MgSbSe2Br (space group C2/m) / r2SCAN / harmonic mean of the directional hole effective masses: 1.571 m₀
Be1 Cd1 Te4 Zn2 (space group P-42m, No. 111) / evGW0@r2SCAN / calculated lowest direct bandgap: 2.562 eV
Li1 S1 Sc1 Te1 (space group P3m1, No. 156) / LDA (VWN) / calculated lowest direct bandgap: 1.223 eV
Br1 H2 Lu1 (space group R-3m, No. 166) / HSE06+D3(BJ) / V/N: 14.1 Å^3/atom
Ga1 Na1 Se2 (space group I-42d, No. 122) / HSE06 / calculated lowest direct bandgap: 2.822 eV / harmonic mean of the directional hole effective masses: 0.530 m₀
C1 Mn8 N1 (space group Fm-3m, No. 225) / SevenNet-l3i5 (machine-learned potential) / compression modulus: 129 GPa
As1 Cl4 Sb3 Te4 (space group Cm, No. 8) / rVV10 / frequency of the lowest Γ-point optical mode (negative values denote imaginary frequencies): 37.53 cm-1
BaCd4La (space group F-43m), on the lattice of BaMg4La / AM05 / near-Fermi-level density of states (DOS, window half-width ≈ 0.2 eV): 0.795 states/eV per atom
C3 Ge2 Si5 (space group I-4m2, No. 119), -1.6% (001) biaxial strain / PBEsol / frequency of the lowest Γ-point optical mode (negative values denote imaginary frequencies): 59.75 cm-1
Cu5 La1 (space group F-43m, No. 216) / rSCAN / calculated E_gap: 0.00 eV; vs experimental value: Cu5 La1 (Haucke compound, P6/mmm): band gap = 0 eV (a metal, no gap)
Ag1 Au2 In1 Sr2 (space group P1, No. 1) / PBEsol / density: 8.785 g/cm3 / average nearest-neighbor distance: 2.924 Å / average distance from Ag to its 10 nearest neighbors: 3.212 Å / average distance from In to its 10 nearest neighbors: 3.203 Å
As1 Li2 Mg2 P1 (space group P-4m2, No. 115), (1+1) SL / PET-OMAD-S (machine-learned potential) / modulus of rigidity (Hill average): 36.05 GPa / isotropic Young's modulus in the Voigt–Reuss–Hill (VRH) scheme: 86.26 GPa / Poisson's ratio ν_H in the Hill approximation: 0.196 / aggregate compressional wave velocity V_P: 6.160 km/s / polycrystalline transverse sound velocity: 3.787 km/s / θ_D from the mean sound velocity: 470.1 K
Cd1 Li2 Se1 Si1 Te3 (space group Cm, No. 8) / PBEsol (remark: doubtful) / CBM effective mass: 0.23 m₀
Ca2Ag3Au (space group R-3m) / vdW-DF-C09 / near-Fermi-level density of states (DOS, window half-width ≈ 0.2 eV): 0.618 states/eV per atom
BC8 Si, +1.2% uniaxial strain parallel to [111] / PET-MAD-S 1.6 (machine-learned potential) / total energy per atom referenced to zero strain: 1.384 meV/atom / uniaxial stress (tension positive): 1.936 GPa
Ca2 Ga1 Sc3 Te8 (space group Pm, No. 6) / HSE06 / calculated E_gap: 1.51 eV